Simulation summary

Crystal, Symmetry, System, Method, Average DOS within approximately ±0.4 eV of the Fermi level [states/eV per atom]
AlMo2TiC2, No. 194, "Mo-site Re, 1 in 16", hybrid DFT (HSE06), 0.341